Computed values

a shorted capacitor of polar (Pca21) Hf0.5Zr0.5O2 (111) between Pt(111) electrodes, 6 cation planes thick, ordered alloy, fcc Pt strained to fit the film, abrupt single-domain model, polarization counted from cubic fluorite, with 1/2 O removed for each outermost cation at its top interface, polarized toward the top interface | PBEsol on r2SCAN+rVV10 geometries (remark: not checked against measurements; an electrode reconstructed; an electrode reconstructed in the reference capacitor; includes any change in the interface's reconstruction) | energy change from the stoichiometric interface (relative to O2 at 0 K, uncorrected): 2.43 eV per O removed
short-circuited W(110)/ZrO₂(001)/W(110) capacitor with a polar Pca2_1 film, 8 cation planes thick, bcc W strained to fit the film, abrupt single-domain model, polarization counted from cubic fluorite, with 1/2 O removed for each outermost cation at its top interface, polarized toward the top interface | PBEsol on r2SCAN+rVV10 geometries (remark: not checked against measurements; includes any change in the interface's reconstruction) | energy change from the stoichiometric interface (relative to O2 at 0 K, uncorrected): 4.43 eV per O removed